Calculated properties

Q: What does r2SCAN+rVV10//rev-vdW-DF2 give for the reaction CH2C* → CH2* + C* on Ni/Si-terminated NiSi(010) (axes b < a < c) (remark: the same calculation in rev-vdW-DF2 missed its lab check)?
A: The barrier height from the adsorbed reactant to the transition state is 1.94 eV.